Compound	Space group	Functional	Remark	Highest polar LO phonon frequency [1/cm]
strontium nitride fluoride	Fd-3m, cubic	DFT (r2SCAN)	-	479
rhombohedral lithium indium phosphate	-	DFT (r2SCAN)	-	1282
aluminum monoxycarbide	R-3m, rhombohedral	DFT (r2SCAN)	-	931
Ag3Ga2AlSe6	I-4	DFT (r2SCAN)	-	363
Gd3(SeO3)4F	P63mc, hexagonal	r2SCAN and HSE06	has imaginary modes	882
AlV3O9	C2/c, monoclinic	DFT (r2SCAN)	-	1067
MgSc2S4	Fd-3m	DFT (r2SCAN)	-	415
CaMgZnF6	P-31c, trigonal	DFT (r2SCAN)	-	550
SrZnF4	I41/a	DFT (r2SCAN)	-	505
B2SeS2	I41md, tetragonal	DFT (r2SCAN)	-	828
zinc metasilicate	Ibam, orthorhombic	DFT (r2SCAN)	-	1141
CsGdCdSe3	Cmcm, orthorhombic	r2SCAN+rVV10 and HSE06	-	218